Simulation summary

Q: What does HSE06 hybrid DFT give for the (11-20) surface of YNi4ZnSn2 (space group R-3m) (8.4 Å film) (remark: doubtful: it includes the strain energy of another functional's geometry)?
A: The surface energy is 1.4 J/m².

Q: What does optB86b-vdW give for Rh8Cu (110) (space group I4/mmm) (11.3 Å film) (remark: doubtful: it includes the strain energy of another functional's geometry)?
A: The surface energy is 2.8 J/m².

Task: estimate the mBEEF result for LiLuTe2 (11-20) (space group R-3m) (6.3 Å film) (remark: doubtful: it includes the strain energy of another functional's geometry).
Answer: surface energy 0.7 J/m²

Q: What does PET-OMat-S (machine-learned potential) give for RuZn2Si (10-10) (space group P63/mmc) (10.3 Å film)?
A: The surface energy is 1.8 J/m².

Q: What does r2SCAN meta-GGA give for Au3Bi5Sb (10-10) (space group P31m) (5.9 Å film) (remark: doubtful: it includes the strain energy of another functional's geometry)?
A: The surface energy is 0.4 J/m².

Q: What does BEEF-vdW give for Ti2IrRh (001) (space group Cmcm) (4.3 Å film) (remark: doubtful: it includes the strain energy of another functional's geometry)?
A: The surface energy is 2.0 J/m².

Task: estimate the HISS+SOC result for Pb4S3Se (010) (space group P21/m) (4.2 Å film) (remark: doubtful: it includes the strain energy of another functional's geometry).
Answer: surface energy 0.1 J/m²

Task: estimate the r2SCAN meta-GGA result for the (11-20) surface of Lu2Te3 (space group R-3) (3.7 Å film).
Answer: surface energy 0.7 J/m²

Q: What does TM give for Ta2Rh2In (101) (space group I4/mmm) (9.3 Å film) (remark: doubtful: it includes the strain energy of another functional's geometry)?
A: The surface energy is 2.8 J/m².

Task: estimate the optB88-vdW result for the (110) surface of Sc5Ru4Rh (space group P4/mmm) (4.5 Å film) (remark: doubtful: it includes the strain energy of another functional's geometry).
Answer: surface energy 2.0 J/m²

Task: estimate the r2SCAN meta-GGA result for B2NP (100) (space group P-4m2) (13.0 Å film).
Answer: surface energy 1.1 J/m²

Task: estimate the DFT (PBEsol) result for SrRh2Ga2 (100) (space group I4/mmm) (4.3 Å film).
Answer: surface energy 1.4 J/m²

Task: estimate the DFT-LDA result for V8Co (110) (space group I4/mmm) (6.2 Å film) (remark: doubtful: it includes the strain energy of another functional's geometry).
Answer: surface energy 3.2 J/m²

Q: What does r2SCAN meta-GGA give for Y3AuZn2 (11-20) (space group P-3m1) (10.0 Å film)?
A: The surface energy is 1.1 J/m².

Q: What does rev-vdW-DF2 give for LaIr2GaGe (100) (space group P4/nmm) (8.4 Å film) (remark: doubtful: it includes the strain energy of another functional's geometry)?
A: The surface energy is 1.5 J/m².

Q: What does HISS give for the (100) surface of Nb8Ni (space group I4/mmm) (9.6 Å film) (remark: doubtful: it includes the strain energy of another functional's geometry)?
A: The surface energy is 2.8 J/m².